Simulation summary

crystal, symmetry, functional, energy of formation [eV per atom]
tetragonal ThPbBi, P4/nmm, r2SCAN+rVV10, -0.5